DFT results

formula & system & method & remark & result \\
\hline
CH$_3$C* dissociation to CH$_2$C* + H* on Ni-terminated δ-Ni$_2$Si(100) (cell axes ordered b < a < c) & - & rev-vdW-DF2 & this method missed its lab check & E$_{TS}$ − E$_{IS}$, with the adsorbed reactant as initial state 0.44 eV \\
Cl loss from adsorbed MoO$_2$(NH)Cl to give MoO$_2$(NH)* and Cl* on β-Mo$_2$N(001) with Mo/N termination & - & optB88-vdW//rev-vdW-DF2 & the same calculation in rev-vdW-DF2 missed its lab check; the program warned about an electronic state & E$_{TS}$ − E$_{IS}$, with the adsorbed reactant as initial state 0.20 eV \\
reaction Ru(C2H5)Cp(CO)2* → Ru(C2H4)Cp(CO)2* + H* on Ru(0001) precovered with 1.9 (Cp) per nm² & periodic surface cell of 1.59 square nanometres & rev-vdW-DF2 & this method missed its lab check on clean surfaces' barriers & E$_{TS}$ − E$_{IS}$, with the adsorbed reactant as initial state 0.91 eV; apparent activation energy relative to the gas-phase reactant -1.89 eV; change in transition-state energy from the clean surface, with both energies relative to the gas 0.22 eV \\
the reaction Ir(MeCp)(cod)* → Ir(cyclo[CCH2CH2CHCHCH2CH2CH])(MeCp)* + H* on Ir(111) precovered with 0.6 (MeCp) per nm² & 1.61 nm² cell, cod: 1,5-cyclooctadiene & optB88-vdW//rev-vdW-DF2 & the same calculation in rev-vdW-DF2 missed its lab check on clean surfaces' barriers & E$_{TS}$ − E$_{IS}$, with the adsorbed reactant as initial state 0.87 eV \\
dissociation of adsorbed CH$_3$N into CH$_3$* and N* on Al-terminated θ-CuAl$_2$(001) & - & optB88-vdW//rev-vdW-DF2 & the same calculation in rev-vdW-DF2 missed its lab check & E$_{TS}$ − E$_{IS}$, with the adsorbed reactant as initial state 1.69 eV \\
the reaction CH3NH* → CH3* + NH* on Si-terminated Mo5Si3(110) & - & r2SCAN+rVV10//rev-vdW-DF2 & the same calculation in rev-vdW-DF2 missed its lab check & E$_{TS}$ − E$_{IS}$, with the adsorbed reactant as initial state 2.56 eV \\
CH$_3$CH$_2$CH$_3$(ads) → CH$_3$CH$_2$CH$_2$(ads) + H(ads) on CoAl(110) with mixed Al/Co termination & - & RPBE//rev-vdW-DF2 & the reactant is unbound in this method, so this means little & E$_{TS}$ − E$_{IS}$, with the adsorbed reactant as initial state 0.87 eV \\
reaction Pt(cyclo[CCHCHCHCH])(CH3)3* → Pt(CH3)3* + cyclo[CCHCHCHCH]* on Si-terminated PtSi(011) (axes b < a < c) & - & RPBE//rev-vdW-DF2 & - & E$_{TS}$ − E$_{IS}$, with the adsorbed reactant as initial state 0.71 eV \\
the reaction SiCl2I2* → SiClI2* + Cl* on Si-terminated hexagonal MoSi2(10-11) & - & r2SCAN+rVV10//rev-vdW-DF2 & the same calculation in rev-vdW-DF2 missed its lab check; an earlier saddle may be higher & E$_{TS}$ − E$_{IS}$, with the adsorbed reactant as initial state 0.52 eV; apparent activation energy relative to the gas-phase reactant -0.13 eV \\
the reaction Rh(acac)(CO)2* → Rh(acac)(CO)* + CO* on Rh(111) precovered with 5.1 H per nm² & 1.57 nm² cell, acac: acetylacetonate & r2SCAN+rVV10//rev-vdW-DF2 & the same calculation in rev-vdW-DF2 missed its lab check on clean surfaces' barriers; the slab's lower magnetic state isn't used & E$_{TS}$ − E$_{IS}$, with the adsorbed reactant as initial state 0.29 eV; apparent activation energy relative to the gas-phase reactant -3.53 eV; change in transition-state energy from the clean surface, with both energies relative to the gas 0.18 eV \\
OSiO(ads) → SiO(ads) + O(ads) on Al$_3$Sc(111) with mixed Al/Sc termination & - & RPBE//rev-vdW-DF2 & - & E$_{TS}$ − E$_{IS}$, with the adsorbed reactant as initial state 0.25 eV \\
the reaction SiH2* → SiH* + H* on Si/Ti-terminated C54-TiSi2(131) (axes a < b < c) & - & r2SCAN+rVV10//rev-vdW-DF2 & the same calculation in rev-vdW-DF2 missed its lab check & E$_{TS}$ − E$_{IS}$, with the adsorbed reactant as initial state 0.35 eV \\